Computed values

r²SCAN ΔSCF on r²SCAN+rVV10 geometries predicts that an O atom (in CH3O3S; bonded to S; one of 2 alike) of reacted MeSO3H (split into CH3O3S (on Si) and H (on O)) on dried amorphous SiO2, with strained, exposed Si and 1.4 free OH per nm² (coverage 0.69 per nm²) (remark: its lab check passed, but had no case like this; one small patch, and a learned potential made the glass; the surface is metastable, as it has a lower form; other products may be lower) has a core-level O 1s binding energy (from the vacuum level of the adsorbate-free surface, calibrated to one measured line) of 538.31 eV, a core-level O 1s binding-energy shift (relative to the substrate's own line) of 0.14 eV, an initial-state part of the O 1s shift (relative to the substrate's own line) of 0.08 eV and a final-state (screening) part of the O 1s shift (relative to the substrate's own line) of 0.06 eV.
r²SCAN ΔSCF gives the mean line of the regular O atoms 3 to 5.5 Å from the metal in the amorphous HfO2 in a stack of TiN(001)/a-HfO2/a-SiO2/TiN(001) with 1.7 nm⁻² of excess O (remark: one small model of the interface; the oxide's binding energies are probably too high) a core-level O 1s binding energy (from the Fermi level, calibrated to one measured line) of 531.36 eV.
r²SCAN ΔSCF on r²SCAN+rVV10 geometries gives a surface O atom (bonded to H and 2 Al, and to Al of the adsorbate; donating 2 H bonds to O; level with the adsorbate-free surface's top heavy atom; one of 2 alike) beside the adsorbed product of the step O-AlMe(OiPr)* + H2O → O-Al(OH)(OiPr)* + CH4 (earlier: AlMe2(OiPr) monomer binds at O-H and loses Me as CH4) on α-Al2O3 (0001) (hydroxylated, bridging OH: 15.3 nm⁻²) (areal coverage of 0.73 per square nanometer) (remark: its lab check passed, but had no case like this; the product may have lower forms) a core-level O 1s binding energy (from the vacuum level of the adsorbate-free surface, calibrated to one measured line) of 535.94 eV, a core-level O 1s binding-energy shift (relative to the substrate's own line) of 1.70 eV, an initial-state part of the O 1s shift (relative to the substrate's own line) of 1.02 eV and a final-state (screening) part of the O 1s shift (relative to the substrate's own line) of 0.68 eV.
r²SCAN ΔSCF on r²SCAN+rVV10 geometries predicts that a surface O atom (bonded to 3 Ru, and to B of the adsorbate; 0.1 Å above the adsorbate-free surface's top heavy atom) beside intact adsorbed BMe3 on O-precovered Ru(0001) (0.25 ML, hcp sites, 2×2) (areal coverage of 0.99 per square nanometer) (remark: its lab check passed, but had no case like this) has a core-level O 1s binding energy (from the Fermi level, calibrated to one measured line) of 530.60 eV.
r²SCAN ΔSCF on r²SCAN+rVV10 geometries gives an O atom (in C3H6O2; bonded to H and C) of reacted EtCOOH (inserted into a surface Si-Si bond) on Si(100)-(2×1), with one OH and one H on each dimer, and every OH on the same side of the row (coverage 0.85 per nm²) (remark: other products may be lower) a core-level O 1s binding energy (from the vacuum level of the adsorbate-free surface, calibrated to one measured line) of 537.17 eV.
LAK ΔSCF on r²SCAN geometries gives an O atom (bonded to 2 Hf at 1.97 to 2.01 Å with an angle of 140°; 4.3 Å into the monoclinic HfO2(010) from the electrode's outer plane) in a stack of monoclinic HfO2(010) sandwiched between TiN(001) electrodes (remark: atoms' shifts narrowly missed their lab check; one small model of the interface; the stack has a lower, rebuilt form; the oxide's binding energies are probably too high) a core-level O 1s binding energy (from the Fermi level, calibrated to one measured line) of 531.01 eV.
PBEsol ΔSCF on r²SCAN+rVV10 geometries gives a surface O atom (bonded to 2 H and Zr; donating an H bond to S; 0.4 Å above the adsorbate-free surface's top heavy atom) beside reacted PhSH (split into C6H5S (on Zr) and H (on O)) on hydroxylated monoclinic ZrO2(-111) surface (4.5 bridging OH/nm²) (areal coverage of 0.75 per square nanometer) (remark: its lab check passed, but had no case like this; other products may be lower) a core-level O 1s binding energy (from the vacuum level of the adsorbate-free surface, calibrated to one measured line) of 537.81 eV and a core-level O 1s binding-energy shift (relative to the substrate's own line) of 2.98 eV.
r²SCAN ΔSCF on r²SCAN+rVV10 geometries gives a surface O atom (bonded to H and Ga, and to Si of the adsorbate; 0.2 Å above the adsorbate-free surface's top heavy atom) beside intact adsorbed SiH2I2 on a-InGaZnO4 (6.9 OH/nm²) (areal coverage of 0.86 per square nanometer) (remark: its lab check passed, but had no case like this; one small patch, and a learned potential made the glass; the surface is metastable, as it has a lower form; at best metastable, as a reacted form is lower) a core-level O 1s binding energy (from the vacuum level of the adsorbate-free surface, calibrated to one measured line) of 538.47 eV, a core-level O 1s binding-energy shift (relative to the substrate's own line) of 3.92 eV, an initial-state part of the O 1s shift (relative to the substrate's own line) of 2.49 eV and a final-state (screening) part of the O 1s shift (relative to the substrate's own line) of 1.43 eV.
PBEsol ΔSCF on r²SCAN+rVV10 geometries predicts that an O atom (bonded to H and C, and to W of the surface) of intact adsorbed EtOH on bare W(110) (coverage 0.88 per nm²) (remark: its lab check passed, but had no case like this) has a core-level O 1s binding energy (from the Fermi level, calibrated to one measured line) of 533.59 eV.
PBEsol ΔSCF on r²SCAN+rVV10 geometries gives an O atom (in MoO2; bonded to Mo) of the adsorbed product of the step MoO2Cl* → MoO2* + Cl* (earlier: MoO2Cl2 dissociates at its bond to Cl) on bare (111)-oriented copper surface (areal coverage of 1.14 per square nanometer) (remark: its lab check passed, but had no case like this; the product may have lower forms) a core-level O 1s binding energy (from the Fermi level, calibrated to one measured line) of 529.39 eV.
r²SCAN ΔSCF on r²SCAN+rVV10 geometries gives a surface O atom (bonded to 3 Hf, and to Mo of the adsorbate; 1.1 Å below the adsorbate-free surface's top heavy atom) beside the adsorbed product of the step O-H* + MoOCl4 → O-MoOCl3* + HCl on HfO2(-111) (monoclinic, hydroxylated, 2.3 terminal OH nm⁻² + 2.3 bridging OH nm⁻²) (areal coverage of 0.76 per square nanometer) (remark: its lab check passed, but had no case like this; the product may have lower forms) a core-level O 1s binding energy (from the vacuum level of the adsorbate-free surface, calibrated to one measured line) of 535.23 eV, a core-level O 1s binding-energy shift (relative to the substrate's own line) of 0.03 eV, an initial-state part of the O 1s shift (relative to the substrate's own line) of 0.13 eV and a final-state (screening) part of the O 1s shift (relative to the substrate's own line) of -0.10 eV.
r²SCAN ΔSCF on r²SCAN+rVV10 geometries predicts that a surface O atom (bonded to H and 3 Mg, and to Mg of the adsorbate; 0.1 Å above the adsorbate-free surface's top heavy atom; one of 2 alike) beside the adsorbed product of the step O-H* + MgCp2 → O-Mg(C5H5)* + CpH on hydroxyl-terminated MgO(111) with 13.1 bridging OH groups per square nanometer (areal coverage of 1.09 per square nanometer) (remark: its lab check passed, but had no case like this; the product may have lower forms) has a core-level O 1s binding energy (from the vacuum level of the adsorbate-free surface, calibrated to one measured line) of 534.65 eV, a core-level O 1s binding-energy shift (relative to the substrate's own line) of 2.42 eV, an initial-state part of the O 1s shift (relative to the substrate's own line) of 1.75 eV and a final-state (screening) part of the O 1s shift (relative to the substrate's own line) of 0.67 eV.
r²SCAN ΔSCF gives an O atom (bonded to 2 Hf at 2.13 to 2.18 Å and 2 Zr at 2.25 to 2.30 Å; 4.1 Å into the orthorhombic Hf0.5Zr0.5O2 from the electrode's outer plane that the polarization points towards) in a stack of orthorhombic Hf0.5Zr0.5O2 sandwiched between W(001) electrodes with 6.0 additional O atoms/nm² (remark: atoms' shifts narrowly missed their lab check; one small model of the interface; the stack has a lower, rebuilt form; the oxide's binding energies are probably too high) a core-level O 1s binding energy (from the Fermi level, calibrated to one measured line) of 530.69 eV.
r²SCAN ΔSCF on r²SCAN+rVV10 geometries gives a surface O atom (bonded to 2 Ti, and to Mo of the adsorbate; level with the adsorbate-free surface's top heavy atom; one of 2 alike) beside the adsorbed product of the step MoO2Cl2 → MoO2Cl* + Cl* on clean rutile TiO2(110) (areal coverage of 0.87 per square nanometer) (remark: its lab check passed, but had no case like this; the product may have lower forms) a core-level O 1s binding energy (from the vacuum level of the adsorbate-free surface, calibrated to one measured line) of 535.98 eV, a core-level O 1s binding-energy shift (relative to the substrate's own line) of -0.08 eV, an initial-state part of the O 1s shift (relative to the substrate's own line) of -0.10 eV and a final-state (screening) part of the O 1s shift (relative to the substrate's own line) of 0.02 eV.
HSE06 ΔSCF on r²SCAN+rVV10 geometries predicts that a surface O atom (bonded to 3 In, and to Hf of the adsorbate; 0.1 Å above the adsorbate-free surface's top heavy atom) beside the adsorbed product of the step HfCl4 → HfCl3* + Cl* on clean bixbyite In2O3(111) surface (areal coverage of 0.56 per square nanometer) (remark: its lab check passed, but had no case like this; the product may have lower forms) has a core-level O 1s binding energy (from the vacuum level of the adsorbate-free surface, calibrated to one measured line) of 534.74 eV and a core-level O 1s binding-energy shift (relative to the substrate's own line) of -0.16 eV.
r²SCAN ΔSCF on r²SCAN+rVV10 geometries gives an O atom (bonded to C; accepting an H bond from O) of gaseous hexafluoroacetylacetone (enol) (Hhfac) (single molecule in vacuum) a core-level O 1s binding energy (from the vacuum level, calibrated to one measured line) of 538.90 eV, a core-level O 1s binding-energy shift (relative to O bonded to 2 H in gaseous H2O) of -0.99 eV, an initial-state part of the O 1s shift (relative to O bonded to 2 H in gaseous H2O) of 1.29 eV and a final-state (screening) part of the O 1s shift (relative to O bonded to 2 H in gaseous H2O) of -2.28 eV.